DFT results

Within MS1, tetragonal AgSe4SiTl (space group I-4) is found to have a formation energy per atom of -0.28 eV/atom.
rhombohedral BaC2MgO6 (space group R-3) was studied in OFR2 (remark: doubtful), where its hole effective mass (harmonic mean over directions) equals 2.301 mₑ.